Within r2SCAN meta-GGA, layered hexagonal ZnS doped with 4.17 cat% Cd, held flat (stress-free, Zn$_{46}$Cd$_2$S$_{48}$ SQS supercell, one configuration) (remark: not checked against measurements) is found to have a lattice constant a of 3.952 Å and a lattice constant c of 5.965 Å. Within r2SCAN on r2SCAN+rVV10 geometries, a surface N atom (bonded to 5 Ta, and to Ga of the adsorbate; 0.5 Å below the adsorbate-free surface's top heavy atom) beside intact adsorbed GaMe3 on bare cubic TaN(100), distorted (coverage 0.65 per nm²) (remark: the thin slab distorts; the surface is metastable, as it has a lower form) is found to have a Bader charge of N (ground state) of -1.79 e and a Bader charge of N (with the core hole, counting its charge) of -1.47 e. Within r2SCAN ΔSCF on HSE06 geometries, a Ge atom (bonded to 3 Si at 2.40 to 2.47 Å; 2.1 Å from the defect's centre; 2.0 Å into the Si0.5Ge0.5 from the interface) at a Si vacancy (charge -1; spin moment 1 μB; 0.7 Å into the Si0.5Ge0.5 from the interface) in a stack of coherent epitaxial Si$_{0.5}$Ge$_{0.5}$ film on Si(001) (remark: atoms' shifts narrowly missed their lab check; one small model of the interface; the mean of any spin-split line; includes a move of the unpaired electrons, which photoemission may not show) is found to have a core-level Ge 2p binding-energy shift (relative to the same atom without the defect) of -0.86 eV. Within rev-vdW-DF2, MoBr$_4$(a) → MoBr$_3$(a) + Br(a) on Si-terminated Mo$_3$Si(110) predosed to a coverage of 7.4 Cl atoms/nm² (supercell area of 1.35 nm²) (remark: the layer rearranges into a higher form than its reference, and a lower one may exist) is found to have a Mo-Br distance in the transition state (breaking bond) of 3.93 Å, a magnitude of the transition state's imaginary frequency (rigid slab) of 13 cm-1, a net Bader charge on the adsorbate in the transition state of 0.01 e and a zero-point correction to the forward barrier of 0.00 eV.